DFT results

1. ScAuGe (F-43m): DFT-HSE06 calculated direct band gap 1.428 eV